Simulation summary

Compound & Symmetry & Case & Functional & Remark & Result \\
\hline
added Zn atom in a-SiBCN (8% H) & - & Fermi level at mid-gap & r2SCAN meta-GGA & not checked against measurements; the glass is a bond-switching model; no lower charge was tried; the guest binds to a flaw of the glass in some cells & preferred charge state 0.00 e \\
Si & Fd-3m & substitutional Cr on the Si site at the 90° Shockley partial dislocation, Burgers vector 1/6⟨112⟩, line along ⟨110⟩, glide plane (111), core structure: glide set, with the double-period reconstruction, one defect per 15.4 Å of line & HSE06 on r²SCAN geometries & not checked against measurements & equilibrium charge state q at the dislocation core for E_F = E_VBM + E_g/2 -1 e; most stable charge state in the bulk with the Fermi level at mid-gap 0.00 e; 0/-1 charge-state transition energy at the dislocation core, referenced to the bulk valence band edge 0.31 eV; charge transition level ε(0/-1) in the bulk, relative to the VBM 0.88 eV \\
SiC & P63mc & Ge substituting for Si at the C-core basal-plane 30° Shockley partial, 4H polytype, Burgers vector 1/3⟨1-100⟩, line along ⟨11-20⟩, glide plane (0001), core structure: glide set, with its core atoms paired along the line, one defect per 12.3 Å of line & HSE06 on r²SCAN geometries & not checked against measurements & equilibrium charge state q at the dislocation core for E_F = E_VBM + E_g/2 0.00 e; most stable charge state in the bulk with the Fermi level at mid-gap 0.00 e \\
W_i in amorphous Si4O5N2 & - & Fermi level at mid-gap & PBEsol on r²SCAN geometries & not checked against measurements; a learned potential made the glass; no lower charge was tried & preferred charge state 0.00 e \\
GaAs & F-43m & interstitial F at the Ga core of the Lomer edge dislocation, Burgers vector 1/2⟨110⟩, line along ⟨110⟩, glide plane (001), core structure: 5/7 ring, one defect per 16.0 Å of line & HSE06 on r²SCAN geometries & not checked against measurements; the crystal between the cell's cores is strongly sheared & stable q (core site, E_F 47% of the way from VBM to CBM) 1 e; most stable charge state in the bulk with the Fermi level 47% of the way up the gap -1 e; charge transition level ε(+1/-1) in the bulk, relative to the VBM 0.23 eV \\
borosilicate glass with 4 B per 15 Si and one extra La atom & - & Fermi level at mid-gap & HSE06 on r²SCAN geometries & not checked against measurements; the glass is a bond-switching model & preferred charge state 1 e \\
Mo_i in amorphous Na2Si2O5 & - & Fermi level at mid-gap & r²SCAN+rVV10 on r²SCAN geometries & not checked against measurements; a learned potential made the glass; a higher charge may be more stable & preferred charge state 2 e \\
an extra Ge atom in amorphous Ta2O5 & - & Fermi level at mid-gap & PBEsol on r²SCAN geometries & not checked against measurements; a learned potential made the glass & preferred charge state 4 e \\
Rh_i in amorphous Hf2Si2O5N2 & - & Fermi level at mid-gap & HSE06 on r²SCAN geometries & not checked against measurements; a learned potential made the glass & preferred charge state 1 e \\
an extra Au atom in organosilicate glass (SiCOH) with CH2 as a quarter of its bridges & - & Fermi level at mid-gap & DD-PBE0 on r²SCAN geometries & not checked against measurements; the glass is a bond-switching model; no lower charge was tried & preferred charge state 0.00 e \\
InP & F-43m & Si_P at the In-core Lomer edge dislocation, Burgers vector 1/2⟨110⟩, line along ⟨110⟩, glide plane (001), core structure: 5/7 ring, one defect per 16.7 Å of line & HSE06 on r²SCAN geometries & not checked against measurements; the crystal between the cell's cores is strongly sheared & equilibrium charge state q at the dislocation core for E_F = E_VBM + E_g/2 1 e; most stable charge state in the bulk with the Fermi level at mid-gap -1 e; charge transition level ε(0/-1) in the bulk, relative to the VBM 0.14 eV \\